Simulation summary

Calculations on Al on In's site at the In core of the 30° Shockley partial in InP (space group F-43m) (Burgers vector 1/6⟨112⟩, line along ⟨110⟩, glide plane (111), core structure: glide set, with its core atoms paired along the line, one defect per 16.7 Å of line) with HSE06 on r2SCAN geometries (remark: the same calculation in r2SCAN missed its lab check in Si) yield a defect–dislocation binding energy at EF = EV + 0.83 eV, positive for attraction of 0.16 eV and a defect–dislocation binding energy at EF = EV + 1.33 eV, positive for attraction of 0.14 eV.